DFT results

At the r²SCAN level, Sr2Cu4BiAs3 (P-4m2) shows a 3d orbital population per Cu atom (occupied states) of 9.8, a centroid of the occupied Cu 3d PDOS (EF = 0) of -3.03 eV, a 6s orbital population per Bi atom (occupied states) of 1.8, a centroid of the occupied Bi 6s PDOS (EF = 0) of -11.30 eV, a 6p orbital population per Bi atom (occupied states) of 3.6 and a centroid of the occupied Bi 6p PDOS (EF = 0) of -3.55 eV.